Calculations on the recoil ejection of HfBr from the surface of non-crystalline HfO2 bearing 6.7 OH nm⁻², then with Br in place of OH at 1.7 nm⁻² (COM kick to HfBr along the outward normal, 5 Hf-O bonds to slab, group's Hf at depth 2.58 Å from topmost atom, A_cell = 1.19 nm², T = 0 K) with r2SCAN (remark: a learned potential made the glass; on a coarse k-mesh that may miss the band edges) yield a calculated initial band gap of the slab (before the kick) of 4.17 eV.